Q: What does a mean-field microkinetic model on rev-vdW-DF2 (worse than guessing on published processes) give for thermal ALD of Rh on Rh(111) from RhH(PF3)4, then H2O2 (doses: 10 Pa for 2 s then 100 Pa for 10 s, with 5 s purges) (remark: this model missed its lab check; unlimited, CVD-like growth from an endless supply of gas; not yet steady; may be a numerical spike)?
A: The net Rh growth per cycle at 100 °C is 1.5 atoms/nm².